DFT results

When Br substituting for one Si atom in the outermost layer of the Si/Ti-terminated C54-TiSi$_2$(131) surface (bromine atom shifts off its nominal site on relaxing, crystal axes a < b < c) is calculated with RPBE on rescaled rev-vdW-DF2 geometries (remark: the same calculation in rev-vdW-DF2 missed its lab check on pure metals), the substitution energy (Br taken from gaseous HBr minus ½ H2, Si returned to solid Si) is -1.35 eV and the segregation energy (from the like site 4.6 Å deep, negative if this site is favored) is -3.75 eV.